According to PBE+D3, Sb2S2Te (I4/mmm) (remark: doubtful) has a density of states within about 0.2 eV of the Fermi level of 0.129 states/eV per atom.
At the vdW-DF-C09 level, FeCoO2 (P3m1) (-1.5% uniaxial strain along [0001]) shows a magnetic moment of 1.67 μB per atom.
At the PBE+D3(BJ) level, ZrSe2 (P-3m1) (under uniaxial strain of -1% in the [1-100] direction) shows a mean transverse strain of 0.158 %.
At the DFT-PBEsol level, Sc2In2YN5 (R3m) shows a formation energy of -1.14 eV per atom.
At the rev-vdW-DF2 level, ScGe2SbTe5 (P3m1) shows a volume of 29.2 Å³ per atom.
At the DFT-r2SCAN level, Sc2Al3BN6 (Cm) shows a hole mass (harmonic mean over directions) of 2.663 m_e.
According to DFT-PBE, Zn5HgTe6 (P3m1) has a volume of 30.7 Å³ per atom.
At the WC level, ordered Sc0.8Al0.2N (R-3m) (biaxial ε∥ = +2.4%, (0001) plane) (remark: doubtful: the gap is so narrow that the bands may be crossed or inverted) shows a calculated smallest direct gap of 1.263 eV.